* In2O3 (space group C2/m), (001) slab, 13.2 Å slab: PBEsol CBM depth below vacuum 5.81 eV [experimental value: In2O3 (Ia-3): electron affinity 4.5 eV]
* Zn2CdSTe2 (space group P3m1), (11-20) slab, 6.4 Å slab: PBEsol+D3(BJ) CBM depth below vacuum 3.62 eV